DFT results

Formula	System	Functional	Remark	Result
CdSe(0001)/WGe$_{2}$ interface	-	DFT (r2SCAN)	-	interfacial energy 1.00 J m⁻²
TiN(001) in contact with VB(101)	-	r2SCAN+rVV10	-	work of separation 3.31 J m⁻²; adhesion energy W$_{ad}$ (capped at twice the metal's surface energy) 3.31 J m⁻²; interfacial distance 2.05 Å
Cu as an interstitial at the interface of NiSi(101) on Si(111)	1.95×10¹⁴ per cm²	hybrid DFT (HSE06)	another sort of site lies lower; a lone dopant may differ; an idealized interface; the same calculation in r2SCAN failed its lab check	n-type SBH 0.65 eV; hole Schottky barrier height 0.51 eV
film of Mo$_{3}$Te$_{4}$(10$\bar{1}$1) on Ni$_{3}$Sn$_{4}$(100)	-	r2SCAN+rVV10	-	shortest distance across the interface 2.46 Å; contact potential difference 0.79 eV
Mo(110)/4H-SiC(0001) interface with As on the Si site	sheet concentration of 0.61×10¹⁴ atoms/cm²	DFT (r2SCAN)	an idealized interface; this method failed its lab check on Si and Ge	n-type SBH modulation by the interfacial dopant, relative to the undoped contact -0.04 eV
1L-h-BN contacted by Au(111)	-	r2SCAN+rVV10	-	unrelaxed work of adhesion 0.437 J m⁻²; interlayer distance 3.321 Å; contact work function 5.290 eV; vacuum-level shift ΔE$_{vac}$ upon sheet adsorption -0.725 eV
Pm-3m TmIn3(110) on Ia-3 Gd2O3(110)	-	r2SCAN+rVV10 with HSE06 band edges	this method failed a lab check: a barrier's change between two metals on one substrate; 4f levels left out	φ$_{Bn}$ 0.92 eV; φ$_{Bp}$ 4.47 eV
film of PdSe(100) on La$_{2}$GeI$_{2}$(0001)	-	r2SCAN+rVV10	-	work of separation 0.27 J m⁻²; shortest distance across the interface 3.00 Å; dipole potential step across the interface 0.66 eV
crystalline HfMoC$_{2}$/HfSiO$_{4}$ interface, with 7 O/nm² at the interface	-	r2SCAN with HSE06 band edges	a learned potential made the glass; doubtful	φ$_{Bp}$ 4.346 eV
film of WC(10$\bar{1}$0) on Ca$_{2}$SnO$_{4}$(111)	-	r2SCAN+rVV10	-	shortest distance across the interface 1.43 Å; dipole potential step across the interface 2.32 eV
Ni(111) on GaPO4(01−12) (berlinite structure)	-	r2SCAN+rVV10 with HSE06 band edges	-	φ$_{Bn}$ 2.16 eV
AlN(10$\bar{1}$0)/NiSi$_{2}$ interface	-	DFT (r2SCAN)	-	interfacial energy 1.96 J m⁻²
R3m InGaZnO4(11-20) on Pnma GeSe(100)	-	r2SCAN+rVV10 with HSE06 band edges	-	valence band discontinuity ΔE$_{v}$ (positive if higher in InGaZnO$_{4}$) -2.38 eV; conduction band discontinuity ΔE$_{c}$ (positive if higher in InGaZnO$_{4}$) -0.73 eV
InAlAs$_{2}$(001)/NbNi$_{3}$ interface	-	DFT (r2SCAN)	-	interfacial energy 1.08 J m⁻²
Ir2Si on Si(001), with segregated Pt	-	r2SCAN with HSE06 band edges	this method failed its lab check	φ$_{Bn}$ 0.83 eV; φ$_{Bp}$ 0.29 eV
La(111) on HfN(110) (rock salt structure)	-	r2SCAN+rVV10	-	work of separation 3.30 J m⁻²; adhesion energy W$_{ad}$ (capped at twice the metal's surface energy) 1.70 J m⁻²; contact angle 0 deg; interfacial distance 2.21 Å